compound & space group & system & functional & longest distance from Mg to its first shell of neighbours [Å] & strain normal to the (001) plane [%] \\
\hline
Mg3Pt3Zn2 & Immm, no. 71 & biaxially strained by +1.5% in the (001) plane & r²SCAN & 2.905 & -1.726 \\
MgHgZn2TeSe3 & Cm, no. 8 & biaxially strained by +3% in the (001) plane & HSE & 2.780 & -3.760 \\